DFT results

HSE predicts that Rh2AuGe (Fm-3m) (remark: without LO-TO splitting) has a highest optical phonon frequency at Γ of 193 cm-1. MACE-MPA-0 (machine-learned potential) predicts that DyCuPb (F-43m) (remark: without LO-TO splitting) has a highest optical phonon frequency at Γ of 147 cm-1. SevenNet-l3i5 (machine-learned potential) gives Ba2CoNi3P8 (P-4m2) (remark: without LO-TO splitting) a highest optical phonon frequency at Γ of 437 cm-1. r²SCAN predicts that Y2AuZn3 (P4mm) (remark: without LO-TO splitting) has a highest optical phonon frequency at Γ of 167 cm-1. SevenNet-l3i5 (machine-learned potential) predicts that Sr4In6O12S (I-43m) (remark: without LO-TO splitting) has a highest optical phonon frequency at Γ of 611 cm-1. SevenNet-0 (machine-learned potential) predicts that Sb4Ta2O11 (P-1) (remark: without LO-TO splitting) has a highest optical phonon frequency at Γ of 864 cm-1. GGA-PBEsol gives Co2Pd2Ni3 (Cm) (remark: without LO-TO splitting) a highest optical phonon frequency at Γ of 258 cm-1. GGA-PBEsol gives ScPO4 (P6222) (remark: without LO-TO splitting) a highest optical phonon frequency at Γ of 1162 cm-1. PET-OMat-S (machine-learned potential) predicts that Rh7Sn (Fm-3m) (remark: without LO-TO splitting) has a highest optical phonon frequency at Γ of 242 cm-1. r2SCAN+D3(BJ) gives C2H9N4Te4P (Cc) (remark: without LO-TO splitting) a highest optical phonon frequency at Γ of 3544 cm-1. GGA-PBEsol predicts that Sn4SSe2Te (P4/mmm) (remark: without LO-TO splitting) has a highest optical phonon frequency at Γ of 169 cm-1. MACE-MPA-0 (machine-learned potential) predicts that NbWCu2Al4 (C2) (remark: without LO-TO splitting) has a highest optical phonon frequency at Γ of 383 cm-1.